First-principles data

In-Ga-O in the amorphous phase (In:Ga at. ratio 1:5), O atom (bonded to 1 In and 2 Ga; 3.48 Å from the defect) at an O vacancy holding one H (charge -1; as H on metal; the missing O was bonded to 3 Ga; nearest metals Ga at 1.9 Å, Ga at 2.0 Å, Ga at 2.6 Å, Ga at 3.2 Å and Ga at 3.4 Å) by r2SCAN meta-GGA (remark: such values missed their lab check; a learned potential made the glass; metals trap two of the electrons, and in HSE06 such forms are almost never as stable as charge +1) → ¹⁷O C_Q 5.49 MHz, electric-field-gradient (EFG) asymmetry η 0.58
a-InGaZnO4 cooled at a rate of 270 × 10¹² K/s, O atom (bonded to 2 In and 1 Ga; 3.71 Å from the defect) at an O vacancy (charge +2; the missing O was bonded to 2 In and 1 Ga; nearest metals In at 2.6 Å, In at 2.6 Å, Zn at 2.8 Å, In at 2.9 Å and Ga at 3.1 Å) by LAK on r2SCAN geometries (remark: such values missed their lab check; a learned potential made the glass) → ¹⁷O C_Q 3.98 MHz